Computed values

crystal; space group; system; functional; remark; electron affinity [eV]
GaIn4P5; Imm2; (1 0 0) surface plane, 8.2 Å film; DFT (PBEsol); -; 4.03
ScSb3Se2Te4; Pm; sheet, 2 layers; DFT-LDA; doubtful; 5.24
GeMgN2; R3m; (11-20) surface plane, 8.0 Å film; HSE06@PBE; -; 3.95
ScInN2; -; (100) film, about 10 Å thick ({110} on the underlying cubic axes), with Y for the outermost Sc; DFT (PBEsol); -; 3.22
GeO4Sn; I4_1md; (1 1 0) surface plane, 9.4 Å film; HSE06@PBE; -; 6.28
BrHSr; P4/nmm; (1 0 0) surface plane, 8.4 Å film; DFT (PBEsol); -; 1.53
As2Ga5Sb3; R3m; (11-20) surface plane, 4.3 Å film; DFT (PBE); -; 3.86
MoS4W; -; 2D sheet, under +2% of biaxial strain in its plane; PBEsol+U; -; 4.45
BGaP2; P3m1; (11-20) surface plane, 3.5 Å film; HSE06@PBE; -; 4.05
cubic F2Sr; -; (1 1 1) surface plane, 13.5 Å film; DFT (PBE); -; 1.36
Si; -; (0 0 1) surface plane, 5.4 Å film, hydrogen-capped; r2SCAN meta-GGA; -; 3.29
S3Sb4Te3; Cm; 2D sheet, 3 layers; rev-vdW-DF2; doubtful; 5.76